First-principles data

With PBEsol, we obtain for rock salt AlN (unstrained) (remark: the same calculation in r2SCAN+rVV10 missed its lab check) an E − Ewz of 208.7 meV per formula unit.
With HSE06 on r2SCAN+rVV10 geometries, we obtain for halite-structured Al0.75Sc0.25N with a cation-site Be occupancy of 18.8% and compensating nitrogen vacancies making up 6.25% of the N sublattice (σ = 0, single SQS configuration, Al27Sc12Be9N45) (remark: the same calculation in r2SCAN+rVV10 missed its lab check) an E − Ewz of 123.1 meV per formula unit.
With PBEsol, we obtain for AlN with 8.33% cation-site Ga doping in the layered-hexagonal (h-BN-type) phase, layers held planar (σ = 0, single SQS configuration, Al44Ga4N48) (remark: not checked against measurements) an E − Ewz of 221.5 meV per formula unit.
With r2SCAN+rVV10, we obtain for AlN with 33.3% cation-site Y doping in the layered-hexagonal (h-BN-type) phase, layers held planar (σ = 0, single SQS configuration, Al32Y16N48) (remark: not checked against measurements) an E − Ewz of 207.8 meV per formula unit.